First-principles data

Crystal  Symmetry  Method  Remark  Result
MnAs$_{2}$O$_{4}$  P4$_{2}$/mbc, No. 135  r²SCAN+U  -  maximum on-site magnetic moment 4.17 μB; volume magnetization μ$_{0M}$ 0.00 T; FM stabilisation energy against the most favourable competing order -52 meV per magnetic atom
ZrFe5Si3  P21/m  r2SCAN  -  maximum on-site magnetic moment 2.51 μB; volume magnetization μ$_{0M}$ 0.41 T; abs((N_↑ − N_↓)/(N_↑ + N_↓)) at E$_{F}$ 17 %; FM stabilisation energy against the most favourable competing order -25 meV per magnetic atom
Mn$_{5}$GeSi$_{2}$  Amm2, No. 38  r2SCAN  -  maximum on-site magnetic moment 3.32 μB; volume magnetization μ$_{0M}$ 1.60 T; abs((N_↑ − N_↓)/(N_↑ + N_↓)) at E$_{F}$ 7 %; FM stabilisation energy against the most favourable competing order 32 meV per magnetic atom
V8MoCr2  C2/m  r2SCAN  the magnetic order is undecided  maximum on-site magnetic moment 0.29 μB; volume magnetization μ$_{0M}$ 0.05 T; abs((N_↑ − N_↓)/(N_↑ + N_↓)) at E$_{F}$ 2 %
V$_{3}$Si$_{2}$O$_{8}$  P2$_{1}$/c, No. 14  r2SCAN  the magnetic order is undecided  maximum on-site magnetic moment 1.89 μB; volume magnetization μ$_{0M}$ 0.58 T; FM stabilisation energy against the most favourable competing order 2 meV per magnetic atom
Ni$_{2}$Co$_{2}$GdB  Cmm2, No. 35  r2SCAN  the magnetic order is undecided  maximum on-site magnetic moment 7.16 μB; volume magnetization μ$_{0M}$ 0.79 T; abs((N_↑ − N_↓)/(N_↑ + N_↓)) at E$_{F}$ 63 %; FM stabilisation energy against the most favourable competing order -35 meV per magnetic atom
Ba3Fe2O6  P21/c  HSE06  -  maximum on-site magnetic moment 3.69 μB; volume magnetization μ$_{0M}$ 0.00 T; FM stabilisation energy against the most favourable competing order -106 meV per magnetic atom
Mn$_{3}$WP$_{6}$O$_{24}$  R3, No. 146  r²SCAN+U  -  maximum on-site magnetic moment 2.62 μB; volume magnetization μ$_{0M}$ 0.08 T; FM stabilisation energy against the most favourable competing order -4 meV per magnetic atom
Co$_{6}$Si$_{2}$B  P$\bar{6}$2m, No. 189  r2SCAN  -  maximum on-site magnetic moment 1.47 μB; volume magnetization μ$_{0M}$ 0.00 T; abs((N_↑ − N_↓)/(N_↑ + N_↓)) at E$_{F}$ 0.00 %; FM stabilisation energy against the most favourable competing order -7 meV per magnetic atom
γ-Ti$_{3}$O$_{5}$  -  r2SCAN  -  maximum on-site magnetic moment 0.51 μB; volume magnetization μ$_{0M}$ 0.27 T; abs((N_↑ − N_↓)/(N_↑ + N_↓)) at E$_{F}$ 94 %; FM stabilisation energy against the most favourable competing order 4 meV per magnetic atom
TaRuO$_{4}$  Cmmm, No. 65  r2SCAN  the magnetic order is undecided  maximum on-site magnetic moment 0.67 μB; volume magnetization μ$_{0M}$ 0.18 T; abs((N_↑ − N_↓)/(N_↑ + N_↓)) at E$_{F}$ 80 %; FM stabilisation energy against the most favourable competing order 1 meV per magnetic atom
Ti4MoCo  P3m1  r2SCAN  -  maximum on-site magnetic moment 1.17 μB; volume magnetization μ$_{0M}$ 0.26 T; abs((N_↑ − N_↓)/(N_↑ + N_↓)) at E$_{F}$ 35 %